intermetallic YZnGa₅ [P4/mmm, tetragonal] was studied in r2SCAN+SOC, where its density of states within about 0.4 eV of the Fermi level equals 0.324 states/eV per atom.
Within PBEsol, a neutral H interstitial in Cd2HgZn3Se6 [P3m1] (36-atom cell) (remark: doubtful: the moment doesn't fit the electron count, so bands are partly filled on this k-mesh) is found to have a net spin moment of the cell of 0.778 μB and a largest spin moment on one atom of 0.113 μB.
intermetallic Ru₄Ir₃RhCo₂ [C2, monoclinic] was studied in PBEsol, where its density of states within about 0.4 eV of the Fermi level equals 1.086 states/eV per atom, its spin polarisation near the Fermi level equals -2.17 %, its largest spin moment on one atom equals 0.866 μB and its energy of mixing from Ru2Rh2Co and Ru2Ir2Co in the Immm structure equals -2.93 meV/atom.
In5Cl3I2 [C2/m] was studied in r²SCAN, where its calculated band gap equals 1.36 eV.
intermetallic LaAu₂AgAl₂ [P-3m1, trigonal] was studied in r2SCAN+SOC, where its calculated band gap equals 0.00 eV.
Within PBEsol, Al2Si2S3O3 [P1] is found to have a mean electronic relative permittivity of 5.493 and a long-wavelength refractive index (mean over directions) of 2.344.
Within r²SCAN, the Ga₂SSeTe (010) surface [Cc, monoclinic] (thickness t = 6.9 Å) is found to have an ionization potential of 5.65 eV.
The neutral Hf vacancy (V_{Hf}) (4-fold site) in scandium hafnium niobium oxide (ScHf₂NbO₈) [I-4, tetragonal] (24-atom host supercell, chemical potentials taken from the elemental phases) was studied in BEEF-vdW (remark: doubtful: it includes the strain energy of another functional's geometry), where its formation energy equals 15.88 eV.
the intermetallic MgSc₄AgZn₂ (11-20) surface [R-3m, rhombohedral] (thickness t = 4.8 Å) was studied in r²SCAN, where its work function equals 3.84 eV.
Within r²SCAN, silver manganese selenide (AgMnSe₂) [P-3m1, trigonal] is found to have a magnetic moment of 1.00 μB/atom.
A sheet of InSiTeS2 was studied in r²SCAN (remark: doubtful: the cell and its end members may not have kept one structure), where its energy of mixing from InSiTe3 and InSiS3 as such sheets equals 11.94 meV/atom.
Within HSE03, TiIr2In [P4/mmm] is found to have a density of states within about 0.4 eV of the Fermi level of 0.300 states/eV per atom.
intermetallic V₃Cr₃Pd₂ [R32, rhombohedral] was studied in r²SCAN (remark: doubtful), where its formation energy equals -0.03 eV/atom.
Within r2SCAN+rVV10, the neutral Ni vacancy (V_{Ni}) in intermetallic Sr₂NiCu [R3m, rhombohedral] (28 atoms/cell) is found to have a density of states within about 0.4 eV of the Fermi level of 0.660 states/eV per atom.
the Hf₄InC₂Sb (11-20) surface [P-6m2, hexagonal] (thickness t = 6.7 Å) was studied in LDA (remark: doubtful: it includes the strain energy of another functional's geometry), where its surface energy equals 2.34 J/m2.
The (100) face of manganese gold oxide (MnAuO₃) [P2₁/m, monoclinic] (thickness t = 13.3 Å) was studied in r²SCAN (remark: not the ground state), where its work function equals 5.60 eV.